Calculated properties

formula	space group	system	functional	remark	result
ordered Sn0.5Si0.5	#4	-	optB88-vdW	-	volume 25.0 Å³ per atom
ordered WS1.5Te0.5	-	2D form	r²SCAN	-	lattice constant a 3.272 Å; lattice constant b 5.630 Å; height between the outermost atoms 3.492 Å
Sc2TiB6	#162	Hf dopant on a Sc site (HfSc), 1 of 12 replaced	r²SCAN	-	density of states within about 0.4 eV of the Fermi level 0.246 states/eV per atom
In2AlAs3	#8	Ge dopant on an Al site (GeAl), 1 of 5 replaced	r²SCAN	doubtful	substitution energy 1.80 eV
stannite Cu2ZnGeS4	I-42m	Cr substituting for Cu, 1 in 10	optB88-vdW	-	net spin moment of the cell 4.947 μB; largest spin moment on one atom 4.098 μB
Ti2Al	#194	(10-10) facet, 3.9 Å slab	r2SCAN+rVV10	-	density of states within about 0.2 eV of the Fermi level 2.084 states/eV per atom
Mg3Ir2Cu	#12	Ni dopant on an Ir site (NiIr), 1 of 8 replaced	MACE-MPA-0 (machine-learned potential)	-	substitution energy 0.26 eV
RbPtO6I	#149	neutral native O interstitial (O_i), 27-atom supercell	r²SCAN	-	calculated widest gap near the Fermi level 2.157 eV; calculated gap between filled and empty levels 2.157 eV
Ag2AlF5	Immm	(100) surface, 9.2 Å film	GGA-PBEsol	-	ionization potential 6.11 eV
HfTi5V2N4	#6	neutral Ti vacancy (Vac_Ti) (site 3 of 5), 36-atom supercell	GGA-PBEsol	-	density of states within about 0.4 eV of the Fermi level 0.624 states/eV per atom
Cu2VS4	-	P dopant on a S site (P_S) in a sheet, 1 of 16 replaced	GGA-PBEsol	doubtful	work function 5.83 eV
W5CrN6	#156	neutral W vacancy (VW) (site 5 of 5), 48-atom supercell	GGA-PBEsol	doubtful	net spin moment of the cell 6.062 μB
La3Cu	Pnma	Sr substituting for La (15-fold site), 1 in 24	HSE06	-	density of states within about 0.4 eV of the Fermi level 0.973 states/eV per atom
LaScNi4	#216	Ta dopant on a Sc site (TaSc), 1 of 4 replaced	vdW-DF2	doubtful: it includes the strain energy of another functional's geometry	substitution energy 2.28 eV
Ti2PdN	#166	-	MACE-MPA-0 (machine-learned potential)	-	energy of formation -1.18 eV per atom
Cs3PoSe	#174	Sb dopant on a Po site (SbPo) (site 2 of 2), 1 of 6 replaced	GGA-PBEsol	-	net spin moment of the cell 1 μB; largest spin moment on one atom 0.671 μB
Mg2Ga	P-62m	Ca substituting for Mg (13-fold site), 1 in 18	LDA	doubtful	density of states within about 0.4 eV of the Fermi level 0.320 states/eV per atom
LaZnRhGe2	#119	(100) facet, 6.2 Å slab	r2SCAN+SOC	-	density of states within about 0.2 eV of the Fermi level 0.612 states/eV per atom
Mn4CoNi15	#123	Cu dopant on a Mn site (CuMn) (site 1 of 2), 25% Cu doping	GGA-PBEsol	-	density of states within about 0.4 eV of the Fermi level 1.179 states/eV per atom; spin polarisation near the Fermi level -18.49 %; net spin moment of the cell 18.98 μB; largest spin moment on one atom 3.114 μB
CsSnFBr2	#11	-	GGA-PBEsol	-	energy of formation -1.76 eV per atom
La2YPt2	#127	neutral Pt vacancy (VPt), 30-atom supercell	r²SCAN	-	density of states within about 0.4 eV of the Fermi level 0.955 states/eV per atom
CsRbPdSe2	#44	-	TM	doubtful: it includes the strain energy of another functional's geometry	energy of formation -0.91 eV per atom
LiGaSi2O6 clinopyroxene	#15	Ge dopant on a Si site (GeSi), 1 of 8 replaced	HSEsol	-	calculated widest gap near the Fermi level 6.146 eV; calculated gap between filled and empty levels 6.146 eV
Pd4Te	P-421c	(001) surface, 11.5 Å film	HSE06	-	calculated band gap 0.00 eV
ZrTiGe2O8	#8	neutral interstitial H (H_i), 36-atom supercell	MS1	-	net spin moment of the cell 1 μB; largest spin moment on one atom 0.805 μB
pyrochlore Gd2Sn2O7	-	Se dopant on an O site (SeO) (next to 4 Gd), 1 of 28 replaced	GGA-PBEsol	-	lattice constant a 10.62 Å; mean distance from the doped site to its 4 nearest neighbours 2.593 Å; change in volume per atom 4.726 %
SrIrBN	#129	(100) facet, 16.9 Å slab	r²SCAN	-	mean distance to the nearest neighbour 1.906 Å; distance between the film's outermost nuclei 15.07 Å; shortest distance between two atoms 1.343 Å
AsP	-	Pb substituting for As in a sheet, 1 in 16	GGA-PBEsol	doubtful: a missing or small moment may come from starting with too little spin, or none	calculated widest gap near the Fermi level 1.135 eV; calculated gap between filled and empty levels 0.000 eV
Sc5PBi3As	#44	-	PET-OMat-S (machine-learned potential)	-	energy of formation -0.91 eV per atom
Rb2CdF2Cl2	#139	(100) facet, 6.9 Å slab	r²SCAN	-	surface energy 0.32 J/m²
Y3Ge2Si2	#12	(001) facet, 20.0 Å slab	r2SCAN+SOC	-	work function 2.94 eV
Pb3SnSe3Te	#99	(110) facet, 12.6 Å slab	HSE06	doubtful: it includes the strain energy of another functional's geometry	surface energy 0.13 J/m²